AsCsF4(100) surface (C2), 7.6 Å thin film by r2SCAN+SOC (remark: doubtful: it includes the strain energy of another functional's geometry) -> surface energy 0.1 J/m2
SrMgSe2 (strontium magnesium selenide) (R-3m), (11-20) face, 10.3 Å thin film by HSE -> ionization energy 4.7 eV
rock-salt SSc, Zn-on-Sc substitution, 1 of 16 replaced by GGA-PBEsol -> lattice constant a 5.149 Å, mean distance from the doped site to its 6 nearest neighbours 2.515 Å, change in volume per atom 0.125 %
As4In5N (I-4), neutral H at an interstitial site, 30-atom simulation cell, with respect to the elemental phases by GGA-PBEsol -> formation energy 0.5 eV
Co2AuS4 (cobalt gold sulfide) (I41/amd), neutral Co-site vacancy, 28-atom simulation cell, with respect to the elemental phases by optB88-vdW (remark: doubtful: it includes the strain energy of another functional's geometry) -> formation energy 3.1 eV
stannite Cu2HgSnSe4 (I-42m), Fe substituting for Sn, 1 in 4 by GGA-PBEsol (remark: doubtful: the moment doesn't fit the electron count, so bands are partly filled on this k-mesh) -> calculated gap between filled and empty levels 0.000 eV
ScPt5As (scandium platinum arsenide) (P4/mmm) by LDA (remark: doubtful: the average over energy may be far from the value at the Fermi level itself, and can even change the other way) -> density of states within about 0.4 eV of the Fermi level 0.264 states/eV per atom
Mg-Y-Ag-Zn compound Mg3Y3AgZn2 (P-62m), (10-10) face, 6.5 Å thin film by LDA -> work function 2.6 eV